SrFeNiP2 (space group #119) was studied in r²SCAN, where its electrons per atom (filled shells, Fe 3d) equals 6.9, its band centre from the Fermi level (filled shells, Fe 3d) equals -2.72 eV, its electrons per atom (filled shells, Ni 3d) equals 8.9, its band centre from the Fermi level (filled shells, Ni 3d) equals -2.40 eV, its electrons per atom (filled shells, P 3p) equals 4.1 and its band centre from the Fermi level (filled shells, P 3p) equals -4.02 eV.

BaPt2Zn3 (space group #12) was studied in r²SCAN, where its electrons per atom (filled shells, Ba 5p) equals 6.0, its band centre from the Fermi level (filled shells, Ba 5p) equals -13.67 eV, its electrons per atom (filled shells, Pt 5d) equals 9.4, its band centre from the Fermi level (filled shells, Pt 5d) equals -3.17 eV, its electrons per atom (filled shells, Zn 3d) equals 10 and its band centre from the Fermi level (filled shells, Zn 3d) equals -7.40 eV.

NaCaCuF6 (space group P-31c) was studied in r²SCAN, where its electrons per atom (filled shells, Cu 3d) equals 8.7, its band centre from the valence band top (filled shells, Cu 3d) equals -3.03 eV, its electrons per atom (filled shells, F 2p) equals 5.7 and its band centre from the valence band top (filled shells, F 2p) equals -1.70 eV.

Within r²SCAN, BaAg2F8 (space group #97) is found to have an electrons per atom (filled shells, Ag 4d) of 8.9, a band centre from the valence band top (filled shells, Ag 4d) of -2.88 eV, an electrons per atom (filled shells, Ba 5p) of 5.9, a band centre from the valence band top (filled shells, Ba 5p) of -8.88 eV, an electrons per atom (filled shells, F 2p) of 5.6 and a band centre from the valence band top (filled shells, F 2p) of -1.92 eV.